First-principles data

We ran DFT-HSE06 on AcCuSe2 (Pnma, No. 62) and found that its theoretical smallest direct band-gap energy Eg,dir is 1.53 eV.

We ran r²SCAN+rVV10 on CuSe (P-3m1) and found that its theoretical Eg is 0.0 eV.

When InGe2SbO8 (C2/c, No. 15) is calculated with DFT-r2SCAN, the average volume per atom is 10 Å^3/atom.

We ran DFT-r2SCAN on GdRhSi3(001) surface (I4mm, No. 107) and found that its r2SCAN activation energy for dissociation of adsorbed H2 is 0.48 eV, its energy barrier for dissociating gaseous H2 on the surface (r²SCAN) is 0.40 eV, its H2 dissociated-state energy with the fragments next to each other (r2SCAN meta-GGA) is 0.37 eV, its transition-state energy ETS for dissociative adsorption of H2 (r²SCAN) is 0.40 eV and its adsorption energy of intact H2 (r²SCAN) is -0.08 eV.

We ran vdW-DF-cx on Li2PdCl6 (C2/m, No. 12) and found that its average volume per atom is 21 Å^3/atom.

We ran DFT-r2SCAN on Cs2PO3 (C2/m, No. 12) and found that its average volume per atom is 23 Å^3/atom.

When Ba5Ta2Nb2O15 (P-3m1) is calculated with DFT-r2SCAN, the average volume per atom is 14 Å^3/atom.

When ZnTe, doped with 10^18.3 cm⁻³ P and 10^17 cm⁻³ Cl, grown at 625 °C with anion share 0.8 is calculated with r²SCAN (remark: in holes, at the solubility limit), the log10 of the doping limit per cubic centimeter is 19.07.